{"formula": "CdPb₃Se₄", "sg": "C2/m", "case": "-2.25% biaxial strain in the (010) plane, other dimensions held", "xc": "r²SCAN", "remark": "doubtful", "average electronic part of the relative permittivity": 15.45, "isotropically averaged refractive index n(λ → ∞)": 3.931}